Computed values

At the TM level, a neutral hydrogen interstitial in Ca$_{2}$MnPd$_{9}$ (P4/mmm, No. 123) (supercell of 24 atoms) shows an average DOS within approximately ±0.4 eV of the Fermi level of 0.740 states/eV per atom, a spin polarization near the Fermi level of -4.41 %, a total spin moment m$_{s}$ of the cell of 9.267 μ_B and a largest atomic spin magnetic moment of 3.931 μ_B.
At the DFT-PBEsol level, neutral magnesium on the indium site in Mg$_{3}$In (P6$_{3}$/mmc, No. 194) (supercell of 24 atoms) shows an average DOS within approximately ±0.4 eV of the Fermi level of 0.423 states/eV per atom.